DFT results

We ran DD-PBE0 on HSE06 geometries on a silicon–nitrogen defect pair (Si$_{Al}$–N$_{i}$) in aluminum nitride (charge -1, spin 1/2, about C1 symmetry, nucleus: N with 1 N at 1.47 Å, 1 Si at 1.71 Å and 3 Al at 2.00 to 2.22 Å, part of the defect, 1.71 Å from the atom with the most spin) (remark: this charge is never the stable one) and found that its a$_{iso}$(¹⁴N) is 0.23 MHz, its ¹⁴N dipolar HFCC A$_{dip}$ (A∥ = A$_{iso}$ + 2A_dip) is 0.14 MHz, its quadrupolar coupling constant C$_Q$ for nitrogen-14 is 5.48 MHz and its integrated spin magnetization in the atom's Voronoi volume is -0.001 electrons.